DFT results

Formula, Space group, Theory, Principal component of the electric field gradient at the manganese site [×10²¹ V/m²], Electric field gradient asymmetry η at the manganese nucleus, Magnitude of the Mn quadrupole coupling constant [MHz], Highest nuclear quadrupole resonance frequency of manganese [MHz]
orthorhombic Ca4Mn2Al2O11, Fmmm, r2SCAN+U, 1.09, 0.11, 8.68, 2.60